| compound | space group | case | method | remark | result |
|---|---|---|---|---|---|
| Ga₄In₂PSb₅ | P3m1 | (112̄0) biaxial strain, ε∥ = +2.4%, ε⊥ = 0 | DFT-r2SCAN | - | lowest zone-center optical phonon frequency (negative if imaginary) 27.87 cm-1 |
| CaAuLi | Cm | - | DFT-HSE06 | - | volume 22.5 Å³ per atom |
| Ba₂La₂O₂SeS₂ | C2/m | - | DFT-r2SCAN | - | electron effective mass 0.74 m₀ |
| Ta3Mg | P4/mmm | on the lattice of Ta3In | GAM | - | lowest zone-center optical phonon frequency (negative if imaginary) 117.0 cm-1 |
| Sc₄Zn₃Al | R3̄m | - | DFT-r2SCAN | - | volume 18.7 Å³ per atom |
| AlInN₂ | Pmc2₁ | - | DFT-r2SCAN | without LO-TO splitting | highest phonon wavenumber at q = 0 (without LO–TO splitting) 728 cm-1 |
| Sn2PtSe6 | P-31m | -0.75% biaxial strain in the (0001) plane | rVV10 | - | computed Eg^dir 0.460 eV |
| IrRhIn₂ | Pmmm | - | DFT-PBEsol | - | volume 16.4 Å³ per atom |